{"formula": "diamond (carbon)", "case": "Mo at a substitutional site, charge-neutral, N↑ − N↓ = 2", "xc": "hybrid DFT (HSE06)", "remark": "from a small supercell, whose images affect the defect strongly", "on-site force constant of Mo (in any direction) [eV/Å²]": 41.6}